{"formula": "SiMe2(NMe2)2 adsorbed on bare hexagonal La2O3(0001)", "case": "non-dissociative adsorption, θ = 0.83 nm⁻²", "xc": "ωB97M-V//r²SCAN+rVV10", "remark": "not checked against measurements", "E_ads (negative for stable adsorption) [eV]": -1.18}
{"formula": "ZrCp2Cl2 adsorbed on Al-terminated D023-ZrAl3(110)", "xc": "RPBE//rev-vdW-DF2", "remark": "the same calculation in rev-vdW-DF2 missed its lab check", "adsorption energy (negative values indicate binding) [eV]": -0.01, "formation energy referenced to solid Zr and gas-phase CH₄, HCl and H₂ [eV]": 8.26}
{"formula": "GaEt3 adsorbed on fluorinated bixbyite In2O3(111), with 3.4 bridging F per nm²", "case": "non-dissociative adsorption, θ = 0.56 nm⁻²", "xc": "ωB97M-V//r²SCAN+rVV10", "remark": "not checked against measurements; at best metastable, as a reacted form is lower in r2SCAN+rVV10", "E_ads (negative for stable adsorption) [eV]": -1.40}
{"formula": "F₂ adsorbate on F-modified α-cristobalite SiO₂(101) (F: 4.9 nm⁻²)", "case": "non-dissociative adsorption, θ = 0.61 nm⁻²", "xc": "rev-vdW-DF2//r²SCAN+rVV10", "remark": "not checked against measurements", "E_ads (negative for stable adsorption) [eV]": -0.12}
{"formula": "atomic Cl adsorbed on Co/Si-terminated CoSi(100) precovered with 0.6 iPr-dad per nm²", "case": "1.56 nm² cell, iPr-dad: 1,4-diisopropyl-1,4-diazabutadiene", "xc": "RPBE//rev-vdW-DF2", "remark": "the same calculation in rev-vdW-DF2 missed its lab check on clean surfaces", "adsorption energy (negative values indicate binding) [eV]": -3.03}
{"formula": "acetylacetone (enol) adsorbed on Cu(100), with half a layer of Cl in fourfold hollows (c(2×2))", "case": "non-dissociative adsorption, θ = 0.99 nm⁻²", "xc": "vdW-DF2", "remark": "not checked against measurements", "E_ads (negative for stable adsorption) [eV]": -0.44}
{"formula": "Ti(N(CH3)2)4 adsorbed on Si-terminated C54-TiSi2(111) precovered with 3.9 N(CH3)2 per nm²", "case": "A = 1.82 nm²", "xc": "RPBE//rev-vdW-DF2", "remark": "the same calculation in rev-vdW-DF2 missed its lab check on clean surfaces; the search may have missed a lower arrangement of the layer", "adsorption energy (negative values indicate binding) [eV]": 0.42}
{"formula": "C₂H₂* on Al/Cu-terminated θ-CuAl₂(101)", "xc": "optB88-vdW//rev-vdW-DF2", "remark": "the same calculation in rev-vdW-DF2 missed its lab check", "adsorption energy (negative values indicate binding) [eV]": -2.02, "ΔEf [CH₄(g)/H₂(g) reference] [eV]": 2.41}
{"formula": "cyclo-CH₂CH₂CH₂CH₂CH₂/CoSi₂(110) (Co/Si termination)", "xc": "rev-vdW-DF2", "remark": "this method missed its lab check", "adsorption energy (negative values indicate binding) [eV]": -0.52, "ΔEf [CH₄(g)/H₂(g) reference] [eV]": 2.94}
{"formula": "Ir(MeCp)(chd) adsorbed on Ir(211) precovered with 5.5 H per nm²", "case": "1.82 nm² cell, chd: 1,3-cyclohexadiene", "xc": "RPBE//rev-vdW-DF2", "remark": "the same calculation in rev-vdW-DF2 missed its lab check on clean surfaces; an adsorbate's ring lies on the surface, and has nearly left its metal", "adsorption energy (negative values indicate binding) [eV]": -0.41}
{"formula": "SiH3(NMe2) adsorbed on fluorinated bixbyite Y2O3(111), with 9.3 F per nm²", "case": "non-dissociative adsorption, θ = 0.52 nm⁻²", "xc": "RPBE-D3//r²SCAN+rVV10", "remark": "not checked against measurements; one of several forms of this termination", "E_ads (negative for stable adsorption) [eV]": -0.58}
{"formula": "atomic F adsorbate on Si-terminated TaSi₂(101̄2) with a preadsorbed F density of 19.6 per nm²", "case": "A = 1.53 nm²", "xc": "rev-vdW-DF2", "remark": "this method missed its lab check on clean surfaces; the surface itself rearranges; the layer rearranges into a lower form than its reference; the layer has a lower arrangement that the search missed; may include a further rebuilding of the surface", "adsorption energy (negative values indicate binding) [eV]": -5.23, "adsorption energy penalty vs. the clean surface (positive = weaker binding) [eV]": -0.13}
{"formula": "NH2 adsorbed on bare rutile GeO2(110)", "case": "coverage 0.93 per nm², intact", "xc": "RPBE-D3//r²SCAN+rVV10", "remark": "not checked against measurements; depends on the slab's thickness", "E_ads (negative for stable adsorption) [eV]": -1.34}
{"formula": "N₂H₄ adsorbed on Ru(0001) with a precoverage of 5.9 CH₃ nm⁻²", "case": "A = 1.02 nm²", "xc": "optB88-vdW//rev-vdW-DF2", "remark": "the same calculation in rev-vdW-DF2 missed its lab check on clean surfaces", "adsorption energy (negative values indicate binding) [eV]": -1.35, "adsorption energy penalty vs. the clean surface (positive = weaker binding) [eV]": 0.32}
{"formula": "AlH3(N(CH3)3) adsorbed on Al/Sc-terminated Al3Sc(111) precovered with 2.5 acac per nm²", "case": "2.03 nm² cell, acac: acetylacetonate", "xc": "rev-vdW-DF2", "remark": "this method missed its lab check on clean surfaces; it may split as it lands", "adsorption energy (negative values indicate binding) [eV]": -0.92}
{"formula": "HBr on Si-terminated HfSi(210) (b < c < a setting)", "xc": "rev-vdW-DF2", "remark": "this method missed its lab check", "adsorption energy (negative values indicate binding) [eV]": -0.60}
{"formula": "RhCl(PF₃)₂ adsorbed on Rh(111) with an O precoverage of 5.1 nm⁻²", "case": "A = 1.57 nm²", "xc": "RPBE//rev-vdW-DF2", "remark": "the same calculation in rev-vdW-DF2 missed its lab check on clean surfaces", "adsorption energy (negative values indicate binding) [eV]": -0.80}
{"formula": "MoO₂Cl₂(ads) on Si-terminated t-MoSi₂(112) (I precoverage = 5.6 nm⁻²)", "case": "A = 1.24 nm²", "xc": "r²SCAN+rVV10//rev-vdW-DF2", "remark": "the same calculation in rev-vdW-DF2 missed its lab check on clean surfaces; the surface itself rearranges; the layer rearranges into a higher form than its reference, and a lower one may exist; the search may have missed a lower arrangement of the layer", "adsorption energy (negative values indicate binding) [eV]": -2.14}
{"formula": "HfCp2Cl2 adsorbed on Hf/N-terminated HfN(100)", "xc": "RPBE//rev-vdW-DF2", "remark": "the same calculation in rev-vdW-DF2 missed its lab check", "adsorption energy (negative values indicate binding) [eV]": -0.60, "formation energy referenced to solid Hf and gas-phase CH₄, HCl and H₂ [eV]": 7.87}
{"formula": "SiH₂Cl₂ on Ni/Si-terminated NiSi(111) with 2.6 preadsorbed PF₃ per nm²", "case": "A = 1.16 nm²", "xc": "rev-vdW-DF2", "remark": "this method missed its lab check on clean surfaces", "adsorption energy (negative values indicate binding) [eV]": -0.36, "adsorption energy penalty vs. the clean surface (positive = weaker binding) [eV]": 0.04}
{"formula": "OH adsorbed on chlorinated α-Al2O3(0001), with 5.1 terminal Cl and 5.1 bridging OH per nm²", "case": "non-dissociative adsorption, θ = 0.73 nm⁻²", "xc": "ωB97M-V//r²SCAN+rVV10", "remark": "not checked against measurements", "E_ads (negative for stable adsorption) [eV]": -1.06}
{"formula": "octafluorocyclobutane adsorbed on bare Ta(110)", "case": "non-dissociative adsorption, θ = 0.81 nm⁻²", "xc": "rev-vdW-DF2", "remark": "the same calculation in r2SCAN+rVV10 missed its lab check", "E_ads (negative for stable adsorption) [eV]": -0.26}
{"formula": "CH₃ on IrAl(110), Al/Ir-terminated, precovered with CH₃ at 7.8 nm⁻²", "case": "A = 1.02 nm²", "xc": "RPBE//rev-vdW-DF2", "remark": "the same calculation in rev-vdW-DF2 missed its lab check on clean surfaces", "adsorption energy (negative values indicate binding) [eV]": -0.03, "adsorption energy penalty vs. the clean surface (positive = weaker binding) [eV]": 1.54}
{"formula": "Al(N(CH₃)₂)2(N,N'-dimethylacetamidinate) adsorbed on RuAl(110) with mixed Al–Ru termination", "case": "Me-amd: N,N'-dimethylacetamidinate", "xc": "RPBE//rev-vdW-DF2", "remark": "the same calculation in rev-vdW-DF2 missed its lab check", "adsorption energy (negative values indicate binding) [eV]": 0.11, "formation energy referenced to solid Al and gas-phase CH₄, NH₃ and H₂ [eV]": 8.83}
{"formula": "RuCp2 adsorbed on Si(111), with one OH on each top Si atom", "case": "non-dissociative adsorption, θ = 0.87 nm⁻²", "xc": "rev-vdW-DF2//r²SCAN+rVV10", "remark": "not checked against measurements; an idealized termination", "E_ads (negative for stable adsorption) [eV]": -0.54}
{"formula": "NF₃ adsorbed on Si₀.₅Ge₀.₅(100) with OH on the Si and H on the Ge of each dimer, on alternate sides of the row", "case": "non-dissociative adsorption, θ = 0.82 nm⁻²", "xc": "RPBE-D3//r²SCAN+rVV10", "remark": "not checked against measurements; one random arrangement of the alloy; at best metastable, as a reacted form is lower in r2SCAN+rVV10", "E_ads (negative for stable adsorption) [eV]": -0.10}
{"formula": "atomic N adsorbed on bare TiC(100)", "case": "coverage 0.82 per nm²", "xc": "RPBE", "remark": "the same calculation in r2SCAN+rVV10 missed its lab check; a bond of the surface opens", "E_ads (negative for stable adsorption) [eV]": -5.15, "adsorption energy E_ads, with ½ E(N₂) as the adsorbate reference [eV]": -0.09}
{"formula": "Mo(N(CH3)2)4 adsorbed on Mo(110) precovered with 5.7 CH3 per nm²", "case": "A = 1.75 nm²", "xc": "optB88-vdW//rev-vdW-DF2", "remark": "the same calculation in rev-vdW-DF2 missed its lab check on clean surfaces", "adsorption energy (negative values indicate binding) [eV]": -0.90}
{"formula": "WOCl₄ precursor or reactant on an unpassivated monoclinic ZrO₂(1̄11) surface", "case": "non-dissociative adsorption, θ = 0.75 nm⁻²", "xc": "r²SCAN+rVV10", "remark": "not checked against measurements; partly dissociated, with a bond stretched by over 18%", "E_ads (negative for stable adsorption) [eV]": -3.13}
{"formula": "SiMe3(NHSiMe3) adsorbed on a free monolayer of WS2", "case": "non-dissociative adsorption, θ = 0.72 nm⁻²", "xc": "rev-vdW-DF2//r²SCAN+rVV10", "remark": "not checked against measurements", "E_ads (negative for stable adsorption) [eV]": -0.53}
{"formula": "SiHMe3 adsorbed on bare GaN(10-10)", "case": "non-dissociative adsorption, θ = 1.01 nm⁻²", "xc": "rev-vdW-DF2//r²SCAN+rVV10", "remark": "not checked against measurements; at best metastable, as a reacted form is lower in r2SCAN+rVV10", "E_ads (negative for stable adsorption) [eV]": -0.79}
{"formula": "AsH₃ adsorbed on a bare In₀.₅Ga₀.₅As(110) slab", "case": "non-dissociative adsorption, θ = 0.69 nm⁻²", "xc": "HSE06-D3//r²SCAN+rVV10", "remark": "the same calculation in r2SCAN+rVV10 missed its lab check; the alloy is an ordered stand-in", "E_ads (negative for stable adsorption) [eV]": -0.82}